TaCl5 adsorbed on Si(111), with one H on each top Si atom, coverage 0.87 per nm², intact | RPBE-D3//r2SCAN+rVV10 (remark: not checked against measurements) | adsorbate binding energy E_b (more negative = stronger binding): -0.42 eV
atomic H adsorbed on amorphous SiO2 with 4.1 OH per nm², coverage 0.69 per nm² | RPBE-D3//r2SCAN+rVV10 (remark: the same calculation in r2SCAN+rVV10 missed its lab check; one small patch, and a learned potential made the glass; the surface is metastable, as it has a lower form) | adsorbate binding energy E_b (more negative = stronger binding): -0.06 eV | adsorption energy referenced to half a gas-phase H₂ molecule: 2.23 eV
TaCl₅(ads) on clean W(110), intact molecule, surface coverage 0.88 nm^-2 | rev-vdW-DF2 (remark: the same calculation in r2SCAN+rVV10 missed its lab check; partly dissociated, with a bond stretched by over 18%; at best metastable, as a reacted form is lower in r2SCAN+rVV10) | adsorbate binding energy E_b (more negative = stronger binding): -3.92 eV
SiH2Cl2 adsorbed on Co/Si-terminated CoSi2(110) | rev-vdW-DF2 (remark: this method missed its lab check; some starts fell apart, so it may be short-lived) | adsorption energy ΔE_ads (exothermic negative): -0.43 eV | formation energy referenced to gas-phase HCl, SiH₄ and H₂: -2.02 eV
AlMe3 adsorbed on fluorinated monoclinic HfO2(-111), with 18.3 F per nm², intact molecule, surface coverage 0.76 nm^-2 | RPBE-D3//r2SCAN+rVV10 (remark: not checked against measurements; partly dissociated, with a bond stretched by over 18%; counts from the monomer, though the vapour can be largely dimers; the surface is metastable, as it has a lower form; at best metastable, as a reacted form is lower in r2SCAN+rVV10; a bond of the surface opens) | adsorbate binding energy E_b (more negative = stronger binding): -0.40 eV
SiH₂Cl₂ on clean NiAl(110), intact molecule, surface coverage 1.08 nm^-2 | vdW-DF2 (remark: the same calculation in r2SCAN+rVV10 missed its lab check; partly dissociated, with a bond stretched by over 18%) | adsorbate binding energy E_b (more negative = stronger binding): 0.11 eV
iPrOH adsorbed on β-Si3N4(0001) with 6.0 NH2 and 6.0 NH per nm², coverage 0.67 per nm², intact | r2SCAN+rVV10 (remark: not checked against measurements) | adsorbate binding energy E_b (more negative = stronger binding): -0.59 eV
CH₃Cl on Si-terminated Mo₅Si₃(110) | r2SCAN+rVV10//rev-vdW-DF2 (remark: the same calculation in rev-vdW-DF2 missed its lab check) | adsorption energy ΔE_ads (exothermic negative): -0.53 eV | formation energy referenced to gas-phase CH₄, HCl and H₂: 0.41 eV
acetylacetone (enol) adsorbed on bare rutile TiO2(110), coverage 0.87 per nm², intact | r2SCAN+rVV10 (remark: depends on the slab's thickness; at best metastable, as a reacted form is lower in r2SCAN+rVV10) | adsorbate binding energy E_b (more negative = stronger binding): -1.71 eV
SiH₂ on TiN(111) with surface NH groups at full coverage in the next nitrogen lattice positions, intact molecule, surface coverage 1.08 nm^-2 | RPBE (remark: not checked against measurements; an idealized termination) | adsorbate binding energy E_b (more negative = stronger binding): -2.32 eV
EtOH adsorbed on amorphous Si2N2O with 1.7 NH2, 3.4 OH and 3.4 NH per nm², intact molecule, surface coverage 0.85 nm^-2 | r2SCAN+rVV10 (remark: not checked against measurements; one small patch, and a learned potential made the glass; the surface is metastable, as it has a lower form) | adsorbate binding energy E_b (more negative = stronger binding): -0.95 eV
H2 adsorbed on Al-terminated Al3Ti(110) | optB88-vdW//rev-vdW-DF2 (remark: the same calculation in rev-vdW-DF2 missed its lab check) | adsorption energy ΔE_ads (exothermic negative): -0.06 eV
NH₂/monolayer MoS₂, freestanding, intact molecule, surface coverage 0.72 nm^-2 | rev-vdW-DF2//r2SCAN+rVV10 (remark: not checked against measurements) | adsorbate binding energy E_b (more negative = stronger binding): -0.23 eV
GaEt3 adsorbed on bare bixbyite In2O3(111), intact molecule, surface coverage 0.56 nm^-2 | r2SCAN+rVV10 (remark: not checked against measurements) | adsorbate binding energy E_b (more negative = stronger binding): -1.88 eV
SiH4 adsorbed on 4H-SiC(000-1), with one H on each top C atom, coverage 1.02 per nm², intact | CCSD(T)-corrected RPA+rSE//r2SCAN+rVV10 (remark: not checked against measurements) | adsorbate binding energy E_b (more negative = stronger binding): -0.15 eV
C2H6 adsorbed on hydroxylated wurtzite ZnO(10-10), with 3.0 terminal OH, 3.0 bridging OH and 3.0 H2O per nm², coverage 0.75 per nm², intact | HSE06-D3//r2SCAN+rVV10 (remark: not checked against measurements) | adsorbate binding energy E_b (more negative = stronger binding): -0.26 eV
SiH4 adsorbed on graphite(0001), coverage 0.77 per nm², intact | rev-vdW-DF2//r2SCAN+rVV10 (remark: not checked against measurements) | adsorbate binding energy E_b (more negative = stronger binding): -0.23 eV
atomic O adsorbed on Ir(111), with a quarter layer of O in fcc hollows (2×2), surface concentration 0.98E14 cm-2 | vdW-DF2 (remark: not checked against measurements) | adsorbate binding energy E_b (more negative = stronger binding): -4.09 eV | adsorption energy referenced to half a gas-phase O₂ molecule: -1.39 eV
H₂ adsorbed on (111)-oriented NiSi with Ni/Si termination after predeposition of 10.4 Si atoms/nm², supercell area of 1.16 nm² | rev-vdW-DF2 (remark: this method missed its lab check on clean surfaces) | adsorption energy ΔE_ads (exothermic negative): -0.08 eV | shift in adsorption energy vs. the clean surface (positive if weaker): -0.01 eV
surface-bound HfCl₄ on (210)-oriented HfSi (silicon termination, axial lengths b < c < a) | r2SCAN+rVV10//rev-vdW-DF2 (remark: the same calculation in rev-vdW-DF2 missed its lab check) | adsorption energy ΔE_ads (exothermic negative): -2.87 eV | ΔE_f (vs. Hf(s), HCl(g), H₂(g)): -8.73 eV
CHF₃ over hydroxylated h-La₂O₃(0001) (hexagonal, 10.0 OH per nm²), intact molecule, surface coverage 0.83 nm^-2 | r2SCAN+rVV10 (remark: not checked against measurements; one of several forms of this termination; the surface is metastable, as it has a lower form) | adsorbate binding energy E_b (more negative = stronger binding): -0.47 eV
tricarbonyl(1,3-cyclohexadiene)ruthenium adsorbed on hydroxylated α-Al2O3(0001), with 15.3 bridging OH per nm², intact molecule, surface coverage 0.73 nm^-2 | RPBE-D3//r2SCAN+rVV10 (remark: not checked against measurements) | adsorbate binding energy E_b (more negative = stronger binding): -0.79 eV
C₂H₆ adsorbed on the hydroxylated monoclinic ZrO₂ (1̄11) surface (4.5 bridging OH/nm²), intact molecule, surface coverage 0.75 nm^-2 | HSE06-D3//r2SCAN+rVV10 (remark: not checked against measurements) | adsorbate binding energy E_b (more negative = stronger binding): -0.43 eV
Si(nPr)Cl3 adsorbed on bare monoclinic WO3(001), coverage 0.92 per nm², intact | HSE06-D3//r2SCAN+rVV10 (remark: not checked against measurements; at best metastable, as a reacted form is lower in r2SCAN+rVV10) | adsorbate binding energy E_b (more negative = stronger binding): -0.98 eV
CH3 adsorbed on Al-terminated RuAl(100) precovered with 16.7 O per nm², 1.07 nm² cell | r2SCAN+rVV10//rev-vdW-DF2 (remark: the same calculation in rev-vdW-DF2 missed its lab check on clean surfaces; the surface itself rearranges; the layer rearranges into a lower form than its reference; an adsorbed state may be short-lived; the layer has a lower arrangement that the search missed) | adsorption energy ΔE_ads (exothermic negative): -0.83 eV | shift in adsorption energy vs. the clean surface (positive if weaker): 1.29 eV
H₂Se(ads) on clean Mo(110), intact molecule, surface coverage 0.89 nm^-2 | rev-vdW-DF2 (remark: the same calculation in r2SCAN+rVV10 missed its lab check; at best metastable, as a reacted form is lower in r2SCAN+rVV10) | adsorbate binding energy E_b (more negative = stronger binding): -1.07 eV
Mo(NtBu)2(NMe2)2 adsorbed on Ru(0001), with a quarter layer of O in hcp hollows (2×2), intact molecule, surface coverage 0.57 nm^-2 | vdW-DF2 (remark: not checked against measurements) | adsorbate binding energy E_b (more negative = stronger binding): -1.42 eV
SiH4 adsorbed on Ge(111), with one H on each top Ge atom, coverage 0.80 per nm², intact | ωB97M-V//r2SCAN+rVV10 (remark: not checked against measurements) | adsorbate binding energy E_b (more negative = stronger binding): -0.19 eV
ZrCl₄ adsorbed on bare rutile-phase SnO₂(110), intact molecule, surface coverage 0.78 nm^-2 | r2SCAN+rVV10 (remark: not checked against measurements; partly dissociated, with a bond stretched by over 18%; depends on the slab's thickness; at best metastable, as a reacted form is lower in r2SCAN+rVV10) | adsorbate binding energy E_b (more negative = stronger binding): -3.34 eV
pyridine adsorbed on bare Cu2O(111), intact molecule, surface coverage 0.81 nm^-2 | rev-vdW-DF2//r2SCAN+rVV10 | adsorbate binding energy E_b (more negative = stronger binding): -1.67 eV
AlMe2Cl adsorbed on bare amorphous InGaZnO4, intact molecule, surface coverage 0.86 nm^-2 | HSE06-D3//r2SCAN+rVV10 (remark: not checked against measurements; one small patch, and a learned potential made the glass; counts from the monomer, though the vapour can be largely dimers; at best metastable, as a reacted form is lower in r2SCAN+rVV10) | adsorbate binding energy E_b (more negative = stronger binding): -3.08 eV
SiF₃I adsorbed on Si-terminated PtSi(011) (axes b < a < c) | r2SCAN+rVV10//rev-vdW-DF2 (remark: the same calculation in rev-vdW-DF2 missed its lab check) | adsorption energy ΔE_ads (exothermic negative): -0.40 eV | formation energy ΔE_f with respect to gaseous HF, SiH₄, HI and H₂: -5.14 eV